{"formula": "isolated neutral Y–Sn atom pair", "case": "lowest-energy state found, with respect to the isolated atoms", "xc": "scalar-relativistic r²SCAN", "remark": "not checked against measurements", "interatomic potential at 0.3 Å [eV]": 11408.3, "interatomic potential at 0.35 Å [eV]": 7835.5, "interatomic potential at 0.4 Å [eV]": 5417.9, "interatomic potential at 0.45 Å [eV]": 3844.9, "interatomic potential at 0.5 Å [eV]": 2826.4, "interatomic potential at 0.6 Å [eV]": 1635.1}
{"formula": "isolated neutral O–Ca atom pair", "case": "lowest-energy state found, with respect to the isolated atoms", "xc": "scalar-relativistic PBE0", "remark": "not checked against measurements", "interatomic potential at 0.8 Å [eV]": 72.11, "interatomic potential at 0.9 Å [eV]": 40.46, "interatomic potential at 1 Å [eV]": 22.87, "interatomic potential at 1.1 Å [eV]": 12.68, "interatomic potential at 1.2 Å [eV]": 6.336, "interatomic potential at 1.3 Å [eV]": 2.088}
{"formula": "isolated neutral Br–Tc atom pair", "case": "lowest-energy state found, with respect to the isolated atoms", "xc": "scalar-relativistic PBE0", "remark": "not checked against measurements", "interatomic potential at 0.7 Å [eV]": 715.3, "interatomic potential at 0.8 Å [eV]": 445.1, "interatomic potential at 0.9 Å [eV]": 283.2, "interatomic potential at 1 Å [eV]": 180.5, "interatomic potential at 1.1 Å [eV]": 115.0, "interatomic potential at 1.2 Å [eV]": 73.08}
{"formula": "isolated neutral O–Rh atom pair", "case": "lowest-energy state found, with respect to the isolated atoms", "xc": "scalar-relativistic Hartree-Fock", "remark": "not checked against measurements", "interatomic potential at 0.15 Å [eV]": 11756.6, "interatomic potential at 0.2 Å [eV]": 6871.0, "interatomic potential at 0.25 Å [eV]": 4281.4, "interatomic potential at 0.3 Å [eV]": 2787.6, "interatomic potential at 0.35 Å [eV]": 1896.3, "interatomic potential at 0.4 Å [eV]": 1343.0}
{"formula": "isolated neutral B–K atom pair", "case": "lowest-energy state found, with respect to the isolated atoms", "xc": "scalar-relativistic Hartree-Fock", "remark": "not checked against measurements", "interatomic potential at 0.7 Å [eV]": 119.1, "interatomic potential at 0.8 Å [eV]": 75.76, "interatomic potential at 0.9 Å [eV]": 48.15, "interatomic potential at 1 Å [eV]": 31.15, "interatomic potential at 1.1 Å [eV]": 20.80, "interatomic potential at 1.2 Å [eV]": 14.46}
{"formula": "isolated neutral N–As atom pair", "case": "lowest-energy state found, with respect to the isolated atoms", "xc": "scalar-relativistic CCSD(T)", "remark": "not checked against measurements", "interatomic potential at 0.4 Å [eV]": 921.1, "interatomic potential at 0.5 Å [eV]": 477.6, "interatomic potential at 0.6 Å [eV]": 270.0, "interatomic potential at 0.7 Å [eV]": 163.0, "interatomic potential at 0.8 Å [eV]": 100.0, "interatomic potential at 0.9 Å [eV]": 58.87}
{"formula": "isolated neutral Li–Sr atom pair", "case": "lowest-energy state found, with respect to the isolated atoms", "xc": "scalar-relativistic r²SCAN", "remark": "not checked against measurements", "interatomic potential at 0.1 Å [eV]": 7940.0, "interatomic potential at 0.125 Å [eV]": 5503.9, "interatomic potential at 0.15 Å [eV]": 3984.7, "interatomic potential at 0.2 Å [eV]": 2298.7, "interatomic potential at 0.25 Å [eV]": 1471.1, "interatomic potential at 0.3 Å [eV]": 1016.5}
{"formula": "isolated neutral Ne–Ir atom pair", "case": "lowest-energy state found, with respect to the isolated atoms", "xc": "scalar-relativistic LDA", "remark": "not checked against measurements; lacks spin-orbit coupling, which matters here", "interatomic potential at 2.6 Å [eV]": -0.037, "interatomic potential at 2.8 Å [eV]": -0.056}
{"formula": "an isolated pair of neutral Ti and Br atoms", "case": "lowest electronic state found, relative to the separate atoms", "xc": "scalar-relativistic CCSD(T)", "remark": "not checked against measurements", "interatomic potential at 0.9 Å [eV]": 188.6, "interatomic potential at 1 Å [eV]": 121.3, "interatomic potential at 1.1 Å [eV]": 79.16, "interatomic potential at 1.2 Å [eV]": 52.28, "interatomic potential at 1.3 Å [eV]": 33.96, "interatomic potential at 1.4 Å [eV]": 21.44}
{"formula": "isolated neutral Tc–Ru atom pair", "case": "lowest-energy state found, with respect to the isolated atoms", "xc": "scalar-relativistic r²SCAN", "remark": "not checked against measurements", "interatomic potential at 0.3 Å [eV]": 11127.0, "interatomic potential at 0.35 Å [eV]": 7631.5, "interatomic potential at 0.4 Å [eV]": 5314.3, "interatomic potential at 0.45 Å [eV]": 3741.9, "interatomic potential at 0.5 Å [eV]": 2722.9, "interatomic potential at 0.6 Å [eV]": 1547.8}
{"formula": "isolated neutral Zn–Se atom pair", "case": "lowest-energy state found, with respect to the isolated atoms", "xc": "scalar-relativistic ωB97M-V", "remark": "not checked against measurements", "interatomic potential at 1.2 Å [eV]": 39.81, "interatomic potential at 1.3 Å [eV]": 24.89, "interatomic potential at 1.4 Å [eV]": 15.28, "interatomic potential at 1.5 Å [eV]": 9.006, "interatomic potential at 1.6 Å [eV]": 4.928, "interatomic potential at 1.8 Å [eV]": 0.697}
{"formula": "isolated neutral He–Rb atom pair", "case": "lowest-energy state found, with respect to the isolated atoms", "xc": "scalar-relativistic CCSD(T)", "remark": "not checked against measurements", "interatomic potential at 2.2 Å [eV]": 0.490, "interatomic potential at 2.4 Å [eV]": 0.291, "interatomic potential at 2.6 Å [eV]": 0.192, "interatomic potential at 2.8 Å [eV]": 0.138, "interatomic potential at 3 Å [eV]": 0.104, "interatomic potential at 3.25 Å [eV]": 0.075}
{"formula": "isolated neutral Rb–Hg atom pair", "case": "lowest-energy state found, with respect to the isolated atoms", "xc": "scalar-relativistic MP2", "remark": "not checked against measurements", "interatomic potential at 3 Å [eV]": 0.297, "interatomic potential at 3.25 Å [eV]": 0.088, "interatomic potential at 3.5 Å [eV]": -0.004}
{"formula": "isolated neutral In–Os atom pair", "case": "lowest-energy state found, with respect to the isolated atoms", "xc": "scalar-relativistic r²SCAN", "remark": "not checked against measurements", "interatomic potential at 0.9 Å [eV]": 451.3, "interatomic potential at 1 Å [eV]": 283.5}
{"formula": "an isolated pair of neutral Ne and Sn atoms", "case": "lowest electronic state found, relative to the separate atoms", "xc": "scalar-relativistic Hartree-Fock", "remark": "not checked against measurements", "interatomic potential at 0.5 Å [eV]": 992.8, "interatomic potential at 0.6 Å [eV]": 562.7, "interatomic potential at 0.7 Å [eV]": 340.2, "interatomic potential at 0.8 Å [eV]": 217.8, "interatomic potential at 0.9 Å [eV]": 143.3, "interatomic potential at 1 Å [eV]": 90.70}
{"formula": "isolated neutral Cr–Mo atom pair", "case": "lowest-energy state found, with respect to the isolated atoms", "xc": "scalar-relativistic MP2", "remark": "not checked against measurements; less sure, as one determinant describes the pair poorly; far from CCSD(T), as second order isn't enough", "interatomic potential at 1.2 Å [eV]": 24.31, "interatomic potential at 1.3 Å [eV]": 8.252, "interatomic potential at 1.4 Å [eV]": -2.063, "interatomic potential at 1.5 Å [eV]": -8.700}